First-principles data

Q: What does PET-OMAD-S+D3(BJ) (machine-learned potential) give for trigonal ordered K₀.₅Li₀.₅BeAs [P3̄m1] (remark: doubtful: it relaxed to a cell whose proportions differ from the given one's by over 8%)?
A: The ΔEf is -0.4 eV atom⁻¹.

Task: estimate the PET-MAD-S 1.6 (machine-learned potential) result for NaInSnF6 [P312].
Answer: ΔEf -2.6 eV atom⁻¹

Task: estimate the DFT-LDA result for rhombohedral MgSiSe₃ [R3̄].
Answer: ΔEf -0.6 eV atom⁻¹

Q: What does PBEsol+D3 give for MgHgZn2Te4 [P-4m2]?
A: The ΔEf is -0.3 eV atom⁻¹.

Q: What does MACE-MPA-0 (machine-learned potential) give for cubic MnPd₂Cu [Fm3̄m]?
A: The ΔEf is -0.2 eV atom⁻¹.

Q: What does DFT (PBEsol) give for Ba2Cu3AgO4 [C2/m]?
A: The ΔEf is -1.3 eV atom⁻¹.

Task: estimate the r2SCAN meta-GGA result for tetragonal Cd₅ZnO₆ [P4̄m2].
Answer: ΔEf -1.2 eV atom⁻¹

Task: estimate the DFT (PBEsol) result for monoclinic ordered Sn₀.₅Si₀.₅HfO₄ [P2/m].
Answer: ΔEf -2.8 eV atom⁻¹

Q: What does LAK give for SrZn2InSi [I4mm] (remark: doubtful: it includes the strain energy of another functional's geometry)?
A: The ΔEf is -0.3 eV atom⁻¹.

Task: estimate the HSE06 hybrid DFT result for tetragonal BaNi₂As₂ (remark: doubtful: it includes the strain energy of another functional's geometry).
Answer: ΔEf -0.7 eV atom⁻¹

Q: What does SCAN+rVV10 give for tetragonal CuAuCdSnTe₄ [I4̄]?
A: The ΔEf is -0.2 eV atom⁻¹.

Task: estimate the DFT (PBEsol) result for monoclinic Ga₂ScAsS₃ [Cm].
Answer: ΔEf -0.8 eV atom⁻¹

Q: What does DFT-LDA give for tetragonal TiTaNb₂N₄ [P4mm] (remark: doubtful: it includes the strain energy of another functional's geometry)?
A: The ΔEf is -1.8 eV atom⁻¹.

Task: estimate the MACE-MPA-0 (machine-learned potential) result for monoclinic W₅Ti₃ [Pm].
Answer: ΔEf 0.1 eV atom⁻¹

Q: What does optB88-vdW give for cubic Ba₂CaH₆ [Fm3̄m]?
A: The ΔEf is -0.6 eV atom⁻¹.

Task: estimate the DFT (PBEsol) result for LaAlSeS [Pm].
Answer: ΔEf -1.4 eV atom⁻¹

Task: estimate the BEEF-vdW result for rhombohedral Sr₂BN₂I [R3̄m].
Answer: ΔEf -1.4 eV atom⁻¹

Q: What does MS2 give for rhombohedral PbSi₃CGe₃ [R3m] (remark: doubtful: it includes the strain energy of another functional's geometry)?
A: The ΔEf is 0.3 eV atom⁻¹.

Task: estimate the DFT (PBEsol) result for orthorhombic MoIr₅ [Cmmm].
Answer: ΔEf -0.2 eV atom⁻¹

Q: What does vdW-DF give for hexagonal Hf₄SnC₂Se [P6̄m2]?
A: The ΔEf is -1.0 eV atom⁻¹.

Task: estimate the r2SCAN meta-GGA result for trigonal SrOs₂O₆ [P3̄1m].
Answer: ΔEf -1.6 eV atom⁻¹

Task: estimate the r²SCAN+SOC result for Ca2Mg3Pd [R-3m] (remark: doubtful: it includes the strain energy of another functional's geometry).
Answer: ΔEf -0.3 eV atom⁻¹

Task: estimate the DFT-LDA result for orthorhombic PbCdSn₂Te₄ [Pmmm].
Answer: ΔEf -0.3 eV atom⁻¹

Task: estimate the DFT (PBEsol) result for cubic LiHfPtIn [F4̄3m].
Answer: ΔEf -0.8 eV atom⁻¹